Computed values

HSE06 + SOC gives the interface of AlP with In<sub>x</sub>Ga<sub>1−x</sub>P (x = 0.25) on a (110) GaAs substrate an electron barrier from AlP into In<sub>0.25</sub>Ga<sub>0.75</sub>P of 0.345 eV, a hole barrier from AlP into In<sub>0.25</sub>Ga<sub>0.75</sub>P of -0.495 eV, a calculated bandgap of AlP of 2.049 eV and a calculated bandgap of In<sub>0.25</sub>Ga<sub>0.75</sub>P of 1.899 eV.

r²SCAN+rVV10 gives WSi<sub>2</sub>(001) [I4/mmm] deposited on Lu<sub>2</sub>Ti<sub>2</sub>O<sub>7</sub>(100) [Fd-3m] a minimum distance across the interface d<sub>min</sub> of 1.64 Å and an interface dipole potential of -0.68 eV.

r²SCAN+rVV10 gives ZrTe(11-20) [P-6m2] deposited on AgInO<sub>2</sub>(11-20) [R-3m] (remark: this method failed a lab check: work of separation) a work of separation of 2.36 J m⁻².

r²SCAN+rVV10 predicts that Im-3m Nb(100) on Pca21 ZrO2(100) (remark: this method failed a lab check: work of separation) has a work of separation of 2.41 J m⁻².

DFT (r2SCAN) predicts that crystalline Zr3AlN4 on amorphous HfO2 with 2 O/nm² between them (remark: a learned potential made the glass) has an electrode work function (WF) after interface cleavage of 4.605 eV and a rigid work of separation of 4.368 J m⁻².

r²SCAN+rVV10 gives the Co(0001)–TiO<sub>2</sub>(110) (brookite structure) interface an interfacial spacing d of 1.54 Å.

r²SCAN+rVV10 gives P63/mmc BN(0001) on P4/nmm BiOI(001) a work of separation of 0.27 J m⁻², a minimum distance across the interface d<sub>min</sub> of 3.58 Å and an interface dipole potential of -0.18 eV.

r²SCAN+rVV10 with HSE06 band edges gives Li<sub>2</sub>CeP<sub>2</sub>(0001) [P-3m1]/ZrO<sub>2</sub>(111) [Fm-3m] a hole barrier from Li<sub>2</sub>CeP<sub>2</sub> into ZrO<sub>2</sub> of 2.68 eV and an electron barrier from ZrO<sub>2</sub> into Li<sub>2</sub>CeP<sub>2</sub> of -0.88 eV.